Computed values

fluorinated ($\bar{1}$11)-oriented slab of monoclinic HfO$_{2}$ with 18.3 × 10¹⁴ fluorine atoms per cm², ligand transfer F* + Si(CH3)3(NMe2) → NMe2* + SiF(CH3)3, which hands NMe2 to a top Hf atom (originally bonded to 5 F and 3 O), simulation cell with a 1.31 nm² cross-section parallel to the surface by r²SCAN+rVV10 (remark: the starting site has a lower form; the surface is metastable, as it has a lower form) -> interatomic N-Hf distance in the activated complex (bond made by the reaction) 2.18 angstrom, interatomic Si-F distance in the activated complex (bond made by the reaction) 1.87 angstrom, interatomic Si-N distance in the activated complex (bond cleaved by the reaction) 2.25 angstrom, interatomic F-Hf distance in the activated complex (bond cleaved by the reaction) 2.08 angstrom, lower-bound estimate of the imaginary harmonic frequency at the transition state 112 cm^-1